{"compound": "SiO2(101) (α-cristobalite, single SiOH: 4.9 nm⁻²)", "system": "In atom (in C6H19HfInN3O2; bonded to 2 O and N, and to 2 O of the surface) of the adsorbed product of the step In-O-H* + Hf(NMe2)4 → In-O-Hf(NMe2)3* + HNMe2 (earlier: InMe3 binds at O-H and loses Me as CH4, then H2O replaces the grafted group's Me with OH, releasing CH4 (twice)), coverage 0.61 per nm²", "method": "r2SCAN+rVV10", "remark": "the product may have lower forms", "smallest bonded In–O distance [Å]": 2.03, "max. In-O bond distance [Å]": 2.13, "internuclear distance of the indium-nitrogen bond [Å]": 2.33, "shortest In(adsorbate)–O(surface) bond length [Å]": 2.00, "maximum In–O bond distance to the substrate [Å]": 2.38, "vertical distance above the highest heavy atom of the adsorbate-free surface [Å]": 1.1}